Calculated properties

Within HSE06 on r2SCAN geometries, hexagonal SiC (4H, P6₃mc) with 3.0×10²¹ In atoms/cm³ occupying 6.25% of the C positions (periodic array of neutral dopants, site beside 4 Si (hexagonal), at the undoped r2SCAN lattice, site symmetry 3m, no spin-orbit coupling) (remark: not checked against measurements; another form is close in energy, and other methods may prefer it) is found to have a calculated mean energy of the lowest minority-spin impurity band in the gap (above the valence band edge) of 0.58 eV, a calculated bottom of the lowest minority-spin impurity band in the gap (above the valence band edge) of 0.14 eV, a calculated top of the lowest minority-spin impurity band in the gap (above the valence band edge) of 0.82 eV, a fractional occupancy of the lowest in-gap impurity band in the minority spin channel of 100 %, a share on In of the lowest minority-spin impurity band in the gap of 19 % and a fraction of the lowest minority-spin in-gap impurity band localized on the neighbors of In of 30 %.